First-principles data

We ran PW91 on SrSc2PbO6 [R32] and found that its computed E_gap is 0.45 eV.
When Hf₂ZrTiO₈ [#8] (-3% biaxial strain in the (010) plane) is calculated with GGA-PBE, the computed E_gap is 2.98 eV.
We ran GGA-PBE on C14 HfAl2 [P63/mmc] (-0.8% biaxial strain in the (0001) plane) and found that its computed E_gap is 0.00 eV.
When Si2GeSn [Pmma] (+0.8% uniaxial strain along [100]) is calculated with GGA-PBE, the computed E_gap is 0.00 eV.